DFT results

amorphous In-Zn oxide (In:Zn = 1:2), Zn atom (bonded to 4 O at 1.96 to 1.99 Å), defect-free, quenched sample 4 by r²SCAN with semicore states (remark: such values missed their lab check; a learned potential made the glass) → nuclear quadrupole coupling constant C_Q of ⁶⁷Zn -11.0 MHz
V_O + H near the interface of a-ZrO2 on a-Al2O3, 0.1 angstroms inside the Al2O3 (amorphous) from interface 1 by HSE (remark: one site in one model) → net magnetic moment (spin only) in charge state 0 1 μB, length of the shortest bond formed by the H atom, with Al, charge state 0 1.751 Å, intrinsic atomic orbital (IAO) partial charge of H in charge state 0 -0.27 e, peak single-atom spin from Hirshfeld population analysis, on Zr, in the 0 charge state 0.43 μB